{"compound": "C13H18ClNO2S", "space_group": "#2", "method": "r2SCAN+rVV10", "field gradient Vzz (N) [×10²¹ V/m²]": -10.3, "field gradient's asymmetry (N)": 0.31, "quadrupole coupling size (N) [MHz]": 5.09, "highest NQR line (N) [MHz]": 4.21, "field gradient Vzz (S) [×10²¹ V/m²]": 3.35, "field gradient's asymmetry (S)": 0.15}
{"compound": "Y6Zn2S", "space_group": "P21/c", "method": "r2SCAN", "field gradient Vzz (Zn) [×10²¹ V/m²]": 3.43, "field gradient's asymmetry (Zn)": 0.86, "quadrupole coupling size (Zn) [MHz]": 10.1, "highest NQR line (Zn) [MHz]": 2.74, "field gradient Vzz (S) [×10²¹ V/m²]": -0.95, "field gradient's asymmetry (S)": 0.63}
{"compound": "CoCrS3", "space_group": "#11", "method": "r2SCAN", "field gradient Vzz (Co) [×10²¹ V/m²]": 1.82, "field gradient's asymmetry (Co)": 0.98, "quadrupole coupling size (Co) [MHz]": 18.5, "highest NQR line (Co) [MHz]": 3.56, "field gradient Vzz (Cr) [×10²¹ V/m²]": -1.54, "field gradient's asymmetry (Cr)": 0.13}
{"compound": "CaMgBi", "space_group": "#139", "method": "r2SCAN+rVV10", "field gradient Vzz (Ca) [×10²¹ V/m²]": 0.26, "field gradient's asymmetry (Ca)": 0.00, "quadrupole coupling size (Ca) [MHz]": 0.256, "highest NQR line (Ca) [MHz]": 0.055, "field gradient Vzz (Mg) [×10²¹ V/m²]": -0.68, "field gradient's asymmetry (Mg)": 0.00}
{"compound": "Tl2Mn3Te6", "space_group": "C2/m", "method": "r2SCAN+rVV10", "field gradient Vzz (Tl) [×10²¹ V/m²]": -8.26, "field gradient's asymmetry (Tl)": 0.08}
{"compound": "NiRh6Pt", "space_group": "#12", "method": "r2SCAN", "field gradient Vzz (Ni) [×10²¹ V/m²]": -0.74, "field gradient's asymmetry (Ni)": 0.69, "quadrupole coupling size (Ni) [MHz]": 2.90, "highest NQR line (Ni) [MHz]": 1.56}
{"compound": "Mg2Rh5PdB2", "space_group": "#127", "method": "r2SCAN", "field gradient Vzz (Mg) [×10²¹ V/m²]": -0.35, "field gradient's asymmetry (Mg)": 0.09, "quadrupole coupling size (Mg) [MHz]": 1.68, "highest NQR line (Mg) [MHz]": 0.503, "field gradient Vzz (Pd) [×10²¹ V/m²]": 3.74, "field gradient's asymmetry (Pd)": 0.00}
{"compound": "Cs2ReBr2Cl4", "space_group": "#139", "method": "r2SCAN+rVV10", "field gradient Vzz (Cl) [×10²¹ V/m²]": 14.3, "field gradient's asymmetry (Cl)": 0.03, "quadrupole coupling size (Cl) [MHz]": 28.3, "highest NQR line (Cl) [MHz]": 14.2}
{"compound": "C12H8FN3", "space_group": "#2", "method": "r2SCAN+rVV10", "field gradient Vzz (F) [×10²¹ V/m²]": 26.5, "field gradient's asymmetry (F)": 0.22}
{"compound": "La2Y2Si2O", "space_group": "#139", "method": "r2SCAN", "field gradient Vzz (La) [×10²¹ V/m²]": 3.99, "field gradient's asymmetry (La)": 0.00, "quadrupole coupling size (La) [MHz]": 19.9, "highest NQR line (La) [MHz]": 4.26, "field gradient Vzz (Y) [×10²¹ V/m²]": -7.84, "field gradient's asymmetry (Y)": 0.25}
{"compound": "Ba5Sb2O2", "space_group": "#12", "method": "r2SCAN+rVV10", "field gradient Vzz (Sb) [×10²¹ V/m²]": 1.99, "field gradient's asymmetry (Sb)": 0.29, "quadrupole coupling size (Sb) [MHz]": 26.1, "highest NQR line (Sb) [MHz]": 7.71, "field gradient Vzz (O) [×10²¹ V/m²]": 0.83, "field gradient's asymmetry (O)": 0.62}
{"compound": "Sr2MgIn3", "space_group": "#69", "method": "r2SCAN", "field gradient Vzz (Mg) [×10²¹ V/m²]": 2.42, "field gradient's asymmetry (Mg)": 0.04, "quadrupole coupling size (Mg) [MHz]": 11.6, "highest NQR line (Mg) [MHz]": 3.49}
{"compound": "YRhBC", "space_group": "#129", "method": "r2SCAN", "field gradient Vzz (Y) [×10²¹ V/m²]": -1.34, "field gradient's asymmetry (Y)": 0.00, "field gradient Vzz (Rh) [×10²¹ V/m²]": 6.07, "field gradient's asymmetry (Rh)": 0.00, "field gradient Vzz (B) [×10²¹ V/m²]": -1.89, "field gradient's asymmetry (B)": 0.00}
{"compound": "ScZrCu4Al2", "space_group": "P4/mmm", "method": "r2SCAN", "field gradient Vzz (Sc) [×10²¹ V/m²]": 0.64, "field gradient's asymmetry (Sc)": 0.00, "quadrupole coupling size (Sc) [MHz]": 3.40, "highest NQR line (Sc) [MHz]": 0.729, "field gradient Vzz (Zr) [×10²¹ V/m²]": -1.27, "field gradient's asymmetry (Zr)": 0.00}
{"compound": "CuFeCr4Se8", "space_group": "#216", "method": "r2SCAN", "field gradient Vzz (Cu) [×10²¹ V/m²]": 0.00, "field gradient Vzz (Fe) [×10²¹ V/m²]": 0.00, "field gradient Vzz (Cr) [×10²¹ V/m²]": -0.51, "field gradient's asymmetry (Cr)": 0.00, "quadrupole coupling size (Cr) [MHz]": 1.86, "highest NQR line (Cr) [MHz]": 0.930}
{"compound": "LiAl(NH2)4", "space_group": "#14", "method": "r2SCAN+rVV10", "field gradient Vzz (Li) [×10²¹ V/m²]": 0.097, "field gradient's asymmetry (Li)": 0.65, "quadrupole coupling size (Li) [MHz]": 0.094, "highest NQR line (Li) [MHz]": 0.050, "field gradient Vzz (Al) [×10²¹ V/m²]": 0.45, "field gradient's asymmetry (Al)": 0.87}